DFT results

As measured, unstrained Mn3Ga (tetragonal D0_22, I4/mmm) has a saturation moment per atom of 0.25 μB (approximate value). When D022-Mn3Ga (under uniaxial strain of -1% in the [001] direction) is calculated with PBEsol, the magnetic moment is 0.4 μB per atom. We ran r2SCAN on wurtsalt ZnZrN2 (external pressure of 2.5 GPa) and found that its lattice constant a is 3.268 Å, its lattice constant c is 5.259 Å, its density is 6.303 g/cm³, its mean distance to the nearest neighbour is 2.029 Å, its shortest distance from N to its first shell of neighbours is 1.930 Å and its longest distance from N to its first shell of neighbours is 2.325 Å.